{"formula": "atomic fluorine adsorbed on rhodium (111)", "xc": "rev-vdW-DF2", "d_min(F–Rh), adsorbate F to surface Rh [Å]": 2.23}